{"compound": "a-HfO2 with a surface OH coverage of 6.7 per nm²", "system": "reaction [CHO2]* + HfCp(NMe2)3 → NMe2* + [CHO2]Hf(C5H5)(NMe2)2* (HfCp(NMe2)3 = (cyclopentadienyl)tris(dimethylamido)hafnium) at a full inhibitor layer of HCOOH (bound by HCOOH + OH* → CHO2* + H2O; 6.7 per nm²), less one molecule per cell,, 10 Pa gas pressure, 1.19 nm² cell", "method": "transition-state theory on ωB97M-V//r²SCAN+rVV10", "remark": "not checked against measurements; from a constrained structure, not a true saddle; one patch of a glass that a learned potential made; the product can fall back, so it assumes a further step that takes 1 s; the top may be a constrained point on the way into the layer; with estimated vibrations", "lg(r_net / s⁻¹) per site, competing pathways excluded, T = 150 °C": -4.0, "lg(r_net / s⁻¹) per site, competing pathways excluded, T = 250 °C": -7.1, "lg(r_net / s⁻¹) per site, competing pathways excluded, T = 350 °C": -9.2}
{"compound": "amorphous Si3N4 with 4.3 NH2 and 4.3 NH per nm²", "system": "reaction N-H* + HfCp(NMe2)3 → N-Hf(C5H5)(NMe2)2* + HNMe2 (HfCp(NMe2)3 = (cyclopentadienyl)tris(dimethylamido)hafnium) at a full inhibitor layer of butyltrihydroxysilane (bound by Si(nBu)(OH)3 + NH2* → SiC4H11O3* + NH3; 3.4 per nm²), 1.16 nm² cell, gas at 10 Pa", "method": "transition-state theory on rev-vdW-DF2//r²SCAN+rVV10", "remark": "not checked against measurements; from a constrained structure, not a true saddle; its edge-sharing tetrahedra may be unusually reactive; one patch of a glass that a learned potential made; the final products' energy is unknown; the slab has a lower form; with estimated vibrations", "lg(r_net / s⁻¹) per site, competing pathways excluded, T = 150 °C": -82.5, "lg(r_net / s⁻¹) per site, competing pathways excluded, T = 250 °C": -67.5, "lg(r_net / s⁻¹) per site, competing pathways excluded, T = 350 °C": -57.4}
{"compound": "Ru(0001) (clean surface)", "system": "reaction [C5H7O2]* + HfCp2Cl2 → Cl* + [C5H7O2]Hf(C5H5)2Cl* (HfCp2Cl2 = dichlorobis(cyclopentadienyl)hafnium) at a full inhibitor layer of acetylacetone (enol) (bound by Hacac → C5H7O2* + ½ H2; 2.5 per nm²), less one molecule per cell,, 10 Pa gas pressure, 1.57 nm² cell", "method": "transition-state theory on optB88-vdW//r²SCAN+rVV10", "remark": "not checked against measurements; the product can fall back, so it assumes a further step that takes 1 s; with estimated vibrations", "lg(r_net / s⁻¹) per site, competing pathways excluded, T = 150 °C": 1.3, "lg(r_net / s⁻¹) per site, competing pathways excluded, T = 250 °C": -1.4, "lg(r_net / s⁻¹) per site, competing pathways excluded, T = 350 °C": -3.5}
{"compound": "methylated amorphous SiO2 with 2.8 Si-CH3/nm² and 1.4 OH/nm² (model of SiOCH)", "system": "reaction [C4H9O3P]H* + Hf(NMe2)4 → [C4H9O3P]Hf(NMe2)3* + HNMe2 (Hf(NMe2)4 = tetrakis(dimethylamido)hafnium) at a full inhibitor layer of butylphosphonic acid (bound by BuPO3H2 + OH* → PC4H10O3* + H2O; 0.7 per nm²), 10 Pa gas pressure, 1.45 nm² cell", "method": "transition-state theory on rev-vdW-DF2//r²SCAN+rVV10", "remark": "not checked against measurements; from a constrained structure, not a true saddle; one patch of a glass that a learned potential made; the slab may have a lower form; with estimated vibrations", "lg(r_net / s⁻¹) per site, competing pathways excluded, T = 150 °C": 4.0, "lg(r_net / s⁻¹) per site, competing pathways excluded, T = 250 °C": 2.6, "lg(r_net / s⁻¹) per site, competing pathways excluded, T = 350 °C": 1.4}